First-principles data

Y3ZnAl2 (space group P4/mmm), Ni substituting for Al, 1 in 8 by GGA-PBEsol => density of electronic states g(E) within roughly 0.4 eV on either side of the Fermi level 0.673 states/eV per atom
ScZrN₂ (space group R3̄m, rhombohedral), C atom occupying a N lattice site, substitution level 1/14 by r²SCAN => density of electronic states g(E) within roughly 0.4 eV on either side of the Fermi level 0.218 states/eV per atom
CuI₂O₆ (space group P2₁/m, monoclinic), neutral vacancy on the Cu sublattice, calculated in a cell of 36 atoms by r2SCAN+rVV10 => computed largest energy gap near the Fermi level 1.670 eV, computed E_gap (HOMO-LUMO) 0.206 eV
benitoite-type BaSi₄O₉ by MS1 (remark: doubtful: it includes the strain energy of another functional's geometry) => enthalpy of formation -2.96 eV atom⁻¹
Si₂Se (space group Cmcm, orthorhombic), free-standing 2D crystal, N = 3 layers by r²SCAN => ionization potential (IP) 4.77 eV
TiAl₂ (space group I4₁/amd, tetragonal), Sb atom occupying a Ti lattice site, substitution level 1/8 by optB88-vdW => density of electronic states g(E) within roughly 0.4 eV on either side of the Fermi level 0.523 states/eV per atom
ZnGa₂SnN₄ (space group I4̄, tetragonal), neutral Sn-on-Ga antisite defect (site 1 of 2), calculated in a cell of 40 atoms by r²SCAN => average nearest-neighbor outward relaxation at the defect site 0.109 angstrom, displacement d_max of the most displaced host atom 0.110 angstrom
KLi₂AsBr₆ (space group R3̄, rhombohedral) by PET-OMAD-S (machine-learned potential) => enthalpy of formation -1.26 eV atom⁻¹
AgBi₂O₃F (space group P2₁/m, monoclinic) by r2SCAN+D4 => computed energy gap 1.78 eV
CaBi(110) (space group P4/mmm, tetragonal), thickness t = 5.2 Å by LDA => workfunction 4.04 eV
LuCuIn(101̄0) (space group P6̄2m, hexagonal), thickness t = 18.9 Å by MACE-MPA-0 (machine-learned potential) => surface energy 1.13 J m⁻²
Mg₅Rh₆Sn(010) (space group Cmmm, orthorhombic), thickness t = 13.1 Å by HSE (remark: doubtful: it includes the strain energy of another functional's geometry) => surface energy 1.74 J m⁻²